| Compound | Space group | Case | Theory | Strain along the (001) plane normal [%] |
|---|---|---|---|---|
| CoNi₃Ge₂ | P4mm, No. 99 | +1.6% (001) biaxial strain | r²SCAN | -1.456 |